When CuBrCl4 (C2/c) is calculated with r²SCAN+rVV10 shifted to the HSE06 gap, the direct absorption at 589 nm is 22 per μm and the efficiency of an ideal solar cell 0.5 μm thick by direct absorption is 31.2 %. We ran r²SCAN+rVV10 shifted to the HSE06 gap on ordered Na0.5Li0.5InCl2 (P1) and found that its direct absorption at 589 nm is 3.7 per μm. We ran r²SCAN shifted to the HSE06 gap on CsCuO8S2 (C2/m) and found that its direct absorption at 589 nm is 9.6 per μm. When K2AtBr5 (P-1) is calculated with r²SCAN shifted to the HSE06 gap with spin–orbit coupling, the direct absorption at 589 nm is 22 per μm. We ran r²SCAN+rVV10 shifted to the HSE06 gap on C5H4Br13Cu5N (P-1) and found that its direct absorption at 589 nm is 12 per μm. When C10H4CuN5O2 (P-1) is calculated with r²SCAN+rVV10 shifted to the HSE06 gap, the direct absorption at 589 nm is 5.6 per μm. When GaO5SrW (C2/c) is calculated with r²SCAN+U shifted to the HSE06 gap, the direct absorption at 589 nm is 4.9 per μm. When (O2)ZrF5 (Cmmm) is calculated with r²SCAN+rVV10 shifted to the HSE06 gap, the direct absorption at 589 nm is 29 per μm. We ran r²SCAN+rVV10 shifted to the HSE06 gap on CsKTe5 (Cm) and found that its direct absorption at 589 nm is 27 per μm. We ran r²SCAN+rVV10 shifted to the HSE06 gap on Rb3Sb2TbTe6 (C2/m) (remark: 4f levels left out) and found that its direct absorption at 589 nm is 9.5 per μm. We ran r²SCAN+U shifted to the HSE06 gap on Ba3Mn2NbO9 (C2/m) and found that its direct absorption at 589 nm is 27 per μm. When AsAu2Cs (Cmcm) is calculated with r²SCAN+rVV10 shifted to the HSE06 gap, the direct absorption at 589 nm is 12 per μm. We ran r²SCAN shifted to the HSE06 gap on KNa3Cu2As2 (Pm) and found that its direct absorption at 589 nm is 23 per μm. When CsO8 (Immm) is calculated with r²SCAN+rVV10 shifted to the HSE06 gap, the direct absorption at 589 nm is 32 per μm. We ran r²SCAN shifted to the HSE06 gap on TcOF3 (P212121) and found that its direct absorption at 589 nm is 38 per μm. When BrGaGe (Cmcm) is calculated with r²SCAN+rVV10 shifted to the HSE06 gap, the direct absorption at 589 nm is 9.3 per μm. We ran r²SCAN+rVV10 shifted to the HSE06 gap on ZrICl2 (Cmcm) and found that its direct absorption at 589 nm is 20 per μm. We ran r²SCAN+U shifted to the HSE06 gap on Fe2Na3O6Sn (C2) and found that its direct absorption at 589 nm is 5.1 per μm. We ran r²SCAN shifted to the HSE06 gap on Ag6Zn3F14 (P3) and found that its direct absorption at 589 nm is 14 per μm. When KCuOsCl6 (C2) is calculated with r²SCAN+rVV10 shifted to the HSE06 gap, the direct absorption at 589 nm is 0.0096 per μm. We ran r²SCAN+U shifted to the HSE06 gap on Na3O6Ti2V (P-1) and found that its direct absorption at 589 nm is 16 per μm. When Bi2HgNa4 (R-3m) is calculated with r²SCAN+rVV10 shifted to the HSE06 gap, the direct absorption at 589 nm is 24 per μm. When BaErFe4O7 (C2) is calculated with r²SCAN+U shifted to the HSE06 gap (remark: 4f levels left out), the direct absorption at 589 nm is 15 per μm. When Ge2Mn2O7 (C2/m) is calculated with r²SCAN+U shifted to the HSE06 gap, the direct absorption at 589 nm is 12 per μm.